[r2SCAN] CaYF5 (space group P4/mmm): volume per atom = 12.2 A^3/atom